| Crystal | Case | Method | Remark | Result |
|---|---|---|---|---|
| pair of neutral Mg and Ru atoms in vacuum | lowest-lying state found, unrestricted orbitals | scalar-relativistic PBE0 | unlike r2SCAN's | net number of unpaired spins (0.3 Å apart) 0.00; net number of unpaired spins (0.7 Å apart) 4 |
| an isolated pair of neutral Li and Ru atoms | lowest electronic state found, spin-unrestricted | scalar-relativistic r²SCAN | spin-contaminated, so the true ground state's may differ | net number of unpaired spins (1.4 Å apart) 1 |
| pair of neutral Be and Zr atoms in vacuum | lowest-lying state found, unrestricted orbitals | scalar-relativistic MP2 | unlike r2SCAN's | net number of unpaired spins (0.1 Å apart) 2; net number of unpaired spins (0.2 Å apart) 2; net number of unpaired spins (0.4 Å apart) 0.00; net number of unpaired spins (1.8 Å apart) 0.00; net number of unpaired spins (2 Å apart) 2 |
| pair of neutral C and O atoms in vacuum | lowest-lying state found, unrestricted orbitals | scalar-relativistic r²SCAN | - | net number of unpaired spins (0.25 Å apart) 2; net number of unpaired spins (0.3 Å apart) 2; net number of unpaired spins (0.45 Å apart) 0.00; net number of unpaired spins (0.5 Å apart) 0.00; net number of unpaired spins (0.6 Å apart) 0.00; net number of unpaired spins (0.7 Å apart) 0.00 |
| pair of neutral Ru and La atoms in vacuum | lowest-lying state found, unrestricted orbitals | scalar-relativistic Hartree-Fock | unlike r2SCAN's | net number of unpaired spins (0.7 Å apart) 3 |
| pair of neutral Al and In atoms in vacuum | lowest-lying state found, unrestricted orbitals | scalar-relativistic r²SCAN | - | net number of unpaired spins (0.5 Å apart) 0.00; net number of unpaired spins (0.6 Å apart) 0.00; net number of unpaired spins (0.7 Å apart) 0.00; net number of unpaired spins (0.8 Å apart) 2; net number of unpaired spins (0.9 Å apart) 2; net number of unpaired spins (1 Å apart) 2 |
| an isolated pair of neutral Ca and Cs atoms | lowest electronic state found, spin-unrestricted | scalar-relativistic r²SCAN | - | net number of unpaired spins (1.3 Å apart) 3; net number of unpaired spins (1.4 Å apart) 3; net number of unpaired spins (1.5 Å apart) 1; net number of unpaired spins (1.6 Å apart) 1; net number of unpaired spins (1.8 Å apart) 1; net number of unpaired spins (2 Å apart) 1 |
| pair of neutral F and W atoms in vacuum | lowest-lying state found, unrestricted orbitals | scalar-relativistic r²SCAN | - | net number of unpaired spins (0.5 Å apart) 1; net number of unpaired spins (0.6 Å apart) 1; net number of unpaired spins (0.7 Å apart) 1; net number of unpaired spins (0.8 Å apart) 1; net number of unpaired spins (0.9 Å apart) 1; net number of unpaired spins (1 Å apart) 1 |
| pair of neutral Zr and Au atoms in vacuum | lowest-lying state found, unrestricted orbitals | scalar-relativistic r²SCAN | - | net number of unpaired spins (0.8 Å apart) 1; net number of unpaired spins (0.9 Å apart) 3; net number of unpaired spins (1 Å apart) 3; net number of unpaired spins (1.1 Å apart) 3; net number of unpaired spins (1.2 Å apart) 3; net number of unpaired spins (1.3 Å apart) 3 |
| pair of neutral As and Pd atoms in vacuum | lowest-lying state found, unrestricted orbitals | scalar-relativistic LDA | unlike r2SCAN's | net number of unpaired spins (1.4 Å apart) 1; net number of unpaired spins (1.5 Å apart) 1; net number of unpaired spins (2 Å apart) 1; net number of unpaired spins (2.2 Å apart) 1 |
| pair of neutral V and Lu atoms in vacuum | lowest-lying state found, unrestricted orbitals | scalar-relativistic ωB97M-V | unlike r2SCAN's | net number of unpaired spins (1.3 Å apart) 2; net number of unpaired spins (1.4 Å apart) 2; net number of unpaired spins (1.5 Å apart) 2; net number of unpaired spins (1.6 Å apart) 2; net number of unpaired spins (2 Å apart) 6 |
| an isolated pair of neutral Kr atoms | lowest electronic state found, spin-unrestricted | scalar-relativistic r²SCAN | - | net number of unpaired spins (0.8 Å apart) 2; net number of unpaired spins (0.9 Å apart) 2; net number of unpaired spins (1 Å apart) 2; net number of unpaired spins (1.1 Å apart) 2; net number of unpaired spins (1.2 Å apart) 2; net number of unpaired spins (1.3 Å apart) 0.00 |